We ran PBE+D4 on neutral $\mathrm{Cu_{i}}$ in Cd$_3$Hg$_2$S$_4$Se (Cm, no. 8) (30-atom cell, μ$_i$ = μ$_i$(pure element)) (remark: doubtful: it includes the strain energy of another functional's geometry) and found that its formation energy E$_f$ is 1.15 eV. We ran PET-OMat-S (machine-learned potential) on neutral $\mathrm{Cu_{i}}$ in copper diphosphide (P2$_1$/c, no. 14) (P-rich limit, 24-atom supercell) and found that its formation energy E$_f$ is 1.71 eV. We ran MACE-MPA-0 (machine-learned potential) on neutral $\mathrm{v_{N}}$ (site 5 of 8) in Sn$_2$HfGeSi$_2$N$_8$ (Pm, no. 6) (28-atom cell, μ$_i$ = μ$_i$(pure element)) and found that its formation energy E$_f$ is 1.29 eV. We ran DFT-PBEsol on neutral $\mathrm{v_{Li}}$ (site 1 of 5) in Li$_4$Mg$_2$SiSn (Cmm2, no. 35) (32-atom cell, μ$_i$ = μ$_i$(pure element)) and found that its formation energy E$_f$ is 0.22 eV.